Calculated properties

Task: estimate the optPBE-vdW result for the (11-20) surface of Zr2TiVN4 (R3m) (4.6 Å film) (remark: doubtful: it includes the strain energy of another functional's geometry).
Answer: specific surface energy 2.6 J m⁻²